{"formula": "titanium nitride", "sg": "Fm-3m, #225", "case": "under hydrostatic tension", "xc": "DFT (r2SCAN)", "remark": "run without spin, though a magnetic state lies lower at the highest stress; past the first instability in r2SCAN", "stiffness of the softest long-wavelength acoustic wave (at 6% mean linear strain) [GPa]": 81.0, "stiffness of the softest long-wavelength acoustic wave (at 8% mean linear strain) [GPa]": 45.3, "stiffness of the softest long-wavelength acoustic wave (at 14% mean linear strain) [GPa]": -22.4}
{"formula": "W-terminated WC-type WC(0001) / bcc W(110) junction", "case": "bottom-to-top order, commensurate at 14:15 surface unit cells, ≤1.4% strain, close-packed directions aligned", "xc": "LAK + Landauer transport", "remark": "the same calculation in r2SCAN missed its lab check on sharp joins of pure metals; an idealized interface; sensitive to the cell, as the crystal has few channels", "specific resistance [fΩ m²]": 7.98, "mean electron reflection probability (incident from the lower WC) [%]": 50.9, "mean electron reflection probability (incident from the upper W) [%]": 87.9, "Landauer conductance per area [×10¹⁵ S/m²]": 0.08699}
{"formula": "reaction step from IrCl3* and AlH2* to AlH2Cl* and IrCl2* on the Ir(111) facet", "xc": "harmonic transition-state theory on optB88-vdW//rev-vdW-DF2", "remark": "the same calculation in rev-vdW-DF2 missed its lab check on barriers; a bond is so stretched that an adsorbate may be little more than its pieces; no saddle, as the path falls straight to the products", "log10 of the forward rate constant in s⁻¹ (200 °C, per site at unit coverages)": 10.5, "log10 of the forward rate constant in s⁻¹ (300 °C, per site at unit coverages)": 11.0, "log10 of the forward rate constant in s⁻¹ (400 °C, per site at unit coverages)": 11.3, "log10 of the backward rate constant in s⁻¹ (300 °C, per site at unit coverages)": -1.7}
{"formula": "hydrogen-terminated Si(111) surface with one H atom bonded to each topmost Si", "case": "reaction Si-H* + InMe3 → Si-InMe2* + CH4 (ligand exchange on a hydrogen-ended surface), 1.15 nm² supercell", "xc": "transition-state theory on RPBE//r2SCAN+rVV10", "remark": "not checked against measurements", "log10 of the rate of crossing the barrier in s⁻¹ (from the gas at 1 Torr, per free site, 100 °C)": -20.7, "log10 of the rate of crossing the barrier in s⁻¹ (from the gas at 1 Torr, per free site, 200 °C)": -16.2, "log10 of the rate of crossing the barrier in s⁻¹ (from the gas at 1 Torr, per free site, 300 °C)": -13.3, "log10 of the rate of crossing the barrier in s⁻¹ (from the gas at 1 Torr, per free site, 400 °C)": -11.2}
{"formula": "O-deficient, Sr-doped monoclinic ZrO2 (P21/c), 3.12% of cation sites holding Sr and 1.56% of O sites empty for charge neutrality", "case": "in-plane lattice fixed to the polar phase's (001) plane at -2% biaxial strain, most stable orientation of this phase, one Zr31SrO63 special quasirandom structure", "xc": "r2SCAN+rVV10", "remark": "not checked against measurements", "shortest edge of the pseudocubic cell [Å]": 4.965, "middle edge of the pseudocubic cell [Å]": 5.176, "longest edge of the pseudocubic cell [Å]": 5.372}
{"formula": "dissociation NiCl* → Ni* + Cl* on Ni/Si-terminated NiSi(111)", "xc": "harmonic transition-state theory on rev-vdW-DF2", "remark": "this method missed its lab check on barriers; the saddle has no imaginary mode on a rigid slab; the surface itself rearranges; the barrier may be too low, as DFT didn't follow the whole path", "log10 of the forward rate constant in s⁻¹ (200 °C)": 5.0, "log10 of the forward rate constant in s⁻¹ (300 °C)": 6.3, "log10 of the forward rate constant in s⁻¹ (400 °C)": 7.2, "log10 of the backward rate constant in s⁻¹ (300 °C, per site at unit coverages)": 4.9}
{"formula": "diffusion of the Si vacancy along the (114)[1-10] symmetric tilt grain boundary in C11b MoSi2", "xc": "DFT (r2SCAN)", "remark": "not checked against measurements", "migration barrier (along [1-10]) [eV]": 0.40, "migration barrier (along [22-1]) [eV]": 2.47, "migration barrier in the easiest direction minus the bulk's [eV]": -0.18, "migration barrier in the easiest direction minus the bulk's, plus the segregation energy [eV]": -2.71}
{"formula": "conversion of NH3 and SiH2(SiH3)2 to SiH2(NH2)(SiH3) and SiH4 in an aqueous medium", "case": "un-ionized molecules at 1 M in pure water, without explicit solvation", "xc": "r2SCAN-D4/SMD//B3LYP-D4", "remark": "checked against only a few measurements", "Gibbs energy of reaction at 25 °C [kJ/mol]": -24.5}
{"formula": "two-step thermal ALD of Rh on Rh(211) (first CpRh(CH2=CHCH=CH2), then H2)", "case": "doses: 10 Pa for 2 s then 100 Pa for 10 s, with 5 s purges", "xc": "a mean-field microkinetic model on optB88-vdW//rev-vdW-DF2 (worse than guessing on published processes)", "remark": "this model missed its lab check; every site acts as a step edge in the model; the precursor already loosens a ligand as it lands; the model has no sink for the precursor's carbon, so any that stays limits growth; no sign that the precursor is stable", "highest temperature of the ALD window (scanned from 50 to 400 °C) [°C]": 400}
{"formula": "nitrogen incorporated in place of oxygen in an amorphous In-Zn-O network (In-to-Zn ratio of 1 to 1)", "case": "where the host O had one 1.93 Å bond to Zn and three bonds to In of 2.11, 2.13 and 2.62 Å", "xc": "DD-PBE0", "remark": "a learned potential made the glass; not checked against measurements, and a related check on crystals missed; a single hole may be bound too weakly; one site in one model", "transition level below conduction band (+1/0) [eV]": 0.93, "transition level below conduction band (0/-1) [eV]": 0.89, "transition level above valence band (+1/0) [eV]": 1.62, "transition level above valence band (0/-1) [eV]": 1.66}
{"formula": "aqueous [La(OH)3(H2O)5]", "case": "dodecahedral, singlet", "xc": "ωB97M-V/SMD//B3LYP-D4 with 12 explicit outer waters", "mean total intrinsic atomic orbital charge on the outer waters [e]": -0.21}
{"formula": "NiCl2 (bulk)", "sg": "R-3m", "case": "etch reaction NiCl2(s) + HI(g) → NiClI(g) + HCl(g)", "xc": "RPBE//r2SCAN+rVV10", "remark": "only r2SCAN+rVV10 has a lab check's verdict", "overall reaction energy per atom removed [eV]": 0.61}
{"formula": "a Si vacancy near the interface of SiO2 on Si(001) under 1.5% biaxial compression", "case": "2.1 Å into the Si from interface 1, at a site bonded to 4 Si, Fermi level at the VBM of Si, against Si", "xc": "HISS", "remark": "one site in one model; not checked against measurements", "formation energy (charge +1) [eV]": 1.81, "formation energy (charge 0) [eV]": 2.44, "formation energy (charge -1) [eV]": 3.33, "formation energy (charge -2) [eV]": 4.62}
{"formula": "OH/NH-terminated β-Si3N4(0001) with 6.0 OH nm⁻² and 6.0 NH nm⁻²", "case": "Cl atom (in Cl3Hf; bonded to Hf; one of 3 alike) of the adsorbed product of the step O-H* + HfCl4 → O-HfCl3* + HCl, surface coverage 0.67 nm⁻²", "xc": "PBEsol ΔSCF on r2SCAN+rVV10 geometries", "remark": "not checked against measurements; the surface is metastable, as it has a lower form; the product may have lower forms", "core-level Cl 2p3/2 binding-energy shift (relative to Cl bonded to Hf in gaseous HfCl4) [eV]": -0.70}
{"formula": "gas-phase ion-pair formation e⁻ + WCp(CO)2(NO) → WCp(CO)2⁺ + NO⁻ + e⁻", "xc": "r2SCAN-D4//ωB97X-D3(BJ)", "remark": "not checked against measurements; a ground state's spin is unsure", "thermochemical threshold energy at 0 K [eV]": 11.17}
{"formula": "V_N near the Al2O3/Al0.25Ga0.75N(0001) interface", "case": "Al2O3 on Ga-face Al0.25Ga0.75N(0001), interface 1, 4.0 Å deep in the Al0.25Ga0.75N, 2 Al + 2 Ga neighbours", "xc": "hybrid DFT (HSE06)", "remark": "one site in one model; this method missed its lab check", "vertical level above valence band of Al0.25Ga0.75N (charge 0 to -1) [eV]": 4.28, "relaxation energy after the vertical transition (charge 0 to -1) [eV]": 0.72, "vertical level above valence band of Al0.25Ga0.75N (charge -1 to 0) [eV]": 2.77, "relaxation energy after the vertical transition (charge -1 to 0) [eV]": 0.80, "mass-weighted displacement ΔQ between the charge states (0/-1) [amu^½ Å]": 2.5}
{"formula": "nickel monoaluminide", "sg": "Pm-3m, #221", "case": "Ni self-interstitial (Ni_i)", "xc": "DFT (r2SCAN)", "remark": "this method missed its lab check on diffusion in compounds", "migration barrier [eV]": 0.24, "activation energy of diffusion, formation plus migration (stoichiometric crystal at 300 °C) [eV]": 4.28}
{"formula": "monoclinic hafnium oxide", "case": "H–O complex (H_i–O_i), minimum-energy configuration at every charge state", "xc": "DD-r2SCAN", "remark": "the pair may not be bound; the supercell may bias an open shell's anisotropy; not checked against measurements", "lowest principal value of the elastic dipole (positive if it expands the crystal) (charge +2, Fermi level at the valence band top) [eV]": 0.2, "middle principal value of the elastic dipole (positive if it expands the crystal) (charge +2, Fermi level at the valence band top) [eV]": 14.4, "highest principal value of the elastic dipole (positive if it expands the crystal) (charge +2, Fermi level at the valence band top) [eV]": 20.2}
{"formula": "a single Cl adatom on bare β-Mo2N(001)", "xc": "transition-state theory on RPBE with rev-vdW-DF2's prefactor", "remark": "the same calculation in r2SCAN+rVV10 missed its lab check on barriers; only a scale, as the barrier is under 3 kT", "rate per path of hopping in the easiest direction (100 °C) [s⁻¹]": 1.6e+11, "rate per path of hopping in the easiest direction (250 °C) [s⁻¹]": 3.2e+11, "rate per path of hopping in the easiest direction (400 °C) [s⁻¹]": 4.7e+11}
{"formula": "free-standing defect-free h-BN monolayer with one Co adatom, at 4% biaxial tensile strain", "xc": "RPBE on r2SCAN+rVV10 geometries", "remark": "the same calculation in r2SCAN+rVV10 missed its lab check", "binding energy (at its deepest site, against the free atom, positive if bound) [eV]": 0.17, "energy relative to the free atom (at the transition state for passing through) [eV]": 3.70}
{"formula": "Σ83 (119)[1-10] symmetric tilt grain boundary in fluorite NiSi2", "xc": "DFT (r2SCAN)", "remark": "not checked against measurements", "work of separation [J/m²]": 2.49}
{"formula": "Si nitride Si-N bond cleavage by HF2⁻ (Si(OH)3-NHSiH3 cluster, aqueous phase)", "case": "associative pathway, 3 additional explicit waters, etchant concentration 1 mol/L", "xc": "ωB97M-V/SMD//B3LYP-D4", "remark": "this method missed its lab check", "Gibbs energy of the reactant complex relative to the separated reactants (25 °C) [kJ/mol]": 10.0, "Gibbs energy of the first transition state relative to the separated reactants (Si-F forms and H transfer, 25 °C) [kJ/mol]": 44.8, "Gibbs energy of the first intermediate relative to the separated reactants (adduct, 25 °C) [kJ/mol]": 29.0, "Gibbs energy of the second transition state relative to the separated reactants (2 H transfers, 25 °C) [kJ/mol]": 56.5, "Gibbs energy of the second intermediate relative to the separated reactants (adduct, 25 °C) [kJ/mol]": -4.4, "Gibbs energy of the third transition state relative to the separated reactants (Si-N breaks, 25 °C) [kJ/mol]": 2.9}
{"formula": "gaseous [LuF3]2", "xc": "PBE0-D3(BJ)", "dipole moment [D]": 0.01, "HOMO energy [eV]": -10.82, "theoretical HOMO-LUMO gap [eV]": 8.79, "zero-point energy [kJ/mol]": 29.8, "standard entropy at 298 K [J/(mol K)]": 461, "harmonic wavenumber of the strongest infrared band [cm-1]": 587}
{"formula": "amorphous InGaZnO4 with a low mass density of 5.53 g cm⁻³", "case": "O atom (bonded to 1 In, 1 Ga and 2 Zn; 3.21 Å from the defect) at an O vacancy holding two H (charge +2; as one H on metal and a hydroxyl; the missing O was bonded to 3 In and 1 Ga; nearest metals Ga at 1.9 Å, In at 2.3 Å, In at 2.4 Å, In at 2.6 Å and In at 3.5 Å)", "xc": "DFT (r2SCAN)", "remark": "not checked against measurements; a learned potential made the glass; includes a lasting rearrangement of the glass; without the cell's charged background, about 0.2 eV higher per unit of positive charge; with the core hole its sign may differ", "initial-state O 1s binding-energy shift (relative to its element's mean in the defect-free film) [eV]": 0.77, "initial-state O 1s binding-energy shift (relative to the same atom without the defect) [eV]": 0.28}